| formula | space group | system | theory | remark | result |
|---|---|---|---|---|---|
| indium gallium zinc oxide | P2/m | N(O)–N(O), Ga and Zn ordered in rows, charge +1, spin 1/2, on the O site with 2 Ga and 2 Zn at a mean 1.99 Å and the O site with 2 Ga and 2 Zn at a mean 1.99 Å, about C2h symmetry, nucleus: N with 1 N at 1.39 Å, 1 Ga at 1.85 Å and 2 Zn at 2.27 to 2.29 Å, part of the defect and with the most spin, mean of 2 alike | DD-PBE0 on HSE06 geometries | - | a_iso(¹⁴N) 16.4 MHz; dipolar hyperfine coupling T of ¹⁴N (A∥ = A_iso + 2T) 21.5 MHz; site spin magnetisation (Voronoi-cell integration) 0.414 electrons |
| quartz-type germanium(IV) oxide | - | N(O)–N(O), charge +1, spin 1/2, about C1 symmetry, nucleus: N with 1 N at 1.35 Å and 2 Ge at 1.95 to 1.96 Å, part of the defect and with the most spin | DD-PBE0 on HSE06 geometries | - | a_iso(¹⁴N) 33.2 MHz; dipolar hyperfine coupling T of ¹⁴N (A∥ = A_iso + 2T) 26.6 MHz; CQ(¹⁴N) 3.35 MHz; site spin magnetisation (Voronoi-cell integration) 0.494 electrons |
| beta-trisilicon tetranitride | P63/m | Hf(Si)–Mg(Si), charge -1, spin 1/2, about Cs symmetry, nucleus: N with 3 Si at 1.72 to 1.74 Å, 2.73 Å from the atom with the most spin, mean of 2 alike | r²SCAN on HSE06 geometries | in a test radical the isotropic part was over 25% off the all-electron value | a_iso(¹⁴N) 1.99 MHz; dipolar hyperfine coupling T of ¹⁴N (A∥ = A_iso + 2T) 1.37 MHz |
| wurtzite gallium mononitride | P63mc | point defect Au(i), charge 0, spin 1/2, about C1 symmetry, nucleus: N with 4 Ga at 1.93 to 1.98 Å, 3.08 Å from the atom with the most spin | r²SCAN on HSE06 geometries | in a test radical the isotropic part was over 25% off the all-electron value | a_iso(¹⁴N) 27.9 MHz; dipolar hyperfine coupling T of ¹⁴N (A∥ = A_iso + 2T) 2.55 MHz |
| h-boron nitride | - | Al(B)–Be(B), at the measured lattice, charge +1, spin 1, about C1 symmetry, nucleus: N with 2 B at 1.42 Å and 1 Be at 1.55 Å, 2.54 Å from the atom with the most spin | r²SCAN on HSE06 geometries | in a test radical the isotropic part was over 25% off the all-electron value | a_iso(¹⁴N) 7.61 MHz; dipolar hyperfine coupling T of ¹⁴N (A∥ = A_iso + 2T) 3.88 MHz |
| theta-aluminum(III) oxide | - | N(O)–V(Al), charge -2, spin 1, on the Al site with 4 O at a mean 1.77 Å and the O site with 3 Al at a mean 1.83 Å, about Cs symmetry, nucleus: N with 2 Al at 1.93 Å, part of the defect and with the most spin | PBEsol on HSE06 geometries | - | a_iso(¹⁴N) 24.0 MHz; dipolar hyperfine coupling T of ¹⁴N (A∥ = A_iso + 2T) -19.7 MHz; CQ(¹⁴N) -5.93 MHz; site spin magnetisation (Voronoi-cell integration) 1.657 electrons |
| wurtzite aluminium nitride | - | Ga(Al)–V(Al), charge -1, spin 1, about C1 symmetry, nucleus: N with 2 Al at 1.86 Å and 1 Ga at 1.92 Å, 3.53 Å from the atom with the most spin | DFT-HSE06 | - | a_iso(¹⁴N) 16.7 MHz; dipolar hyperfine coupling T of ¹⁴N (A∥ = A_iso + 2T) 18.4 MHz; CQ(¹⁴N) 4.91 MHz; asymmetry parameter of the electric-field-gradient (EFG) tensor 0.29; site spin magnetisation (Voronoi-cell integration) 0.805 electrons; integrated s spin density inside the atomic PAW sphere 0.022 electrons |
| monoclinic zirconium(IV) oxide | - | N(O)–N(O), charge -1, spin 1/2, on the O site with 4 Zr at a mean 2.21 Å and the O site with 4 Zr at a mean 2.21 Å, about Ci symmetry, nucleus: N with 4 Zr at 2.12 to 2.27 Å, part of the defect and with the most spin, mean of 2 alike | PBEsol on HSE06 geometries | this charge is never the stable one | a_iso(¹⁴N) 12.0 MHz; dipolar hyperfine coupling T of ¹⁴N (A∥ = A_iso + 2T) 17.7 MHz; CQ(¹⁴N) 3.28 MHz; site spin magnetisation (Voronoi-cell integration) 0.386 electrons |